{"compound": "low-density non-crystalline InGaZnO4 (mass density 5.24 g/cm³)", "system": "O atom (bonded to 1 In, 1 Ga and 1 Zn; 3.26 Å from the defect) at an O vacancy (charge +2; the missing O was bonded to 1 In, 1 Ga and 1 Zn; nearest metals Ga at 2.1 Å, In at 2.4 Å, Zn at 2.4 Å, Zn at 2.8 Å and In at 3.2 Å)", "method": "r²SCAN", "remark": "such values missed their lab check; a learned potential made the glass", "¹⁷O C_Q [MHz]": 2.96, "η (EFG)": 0.89}